{"compound": "Ta-Mo-Rh-Pt compound TaMoRhPt", "space_group": "Pmmm", "method": "r2SCAN meta-GGA", "wavelength of the reflectance dip [nm]": 660, "reflectivity at the dip wavelength [%]": 57}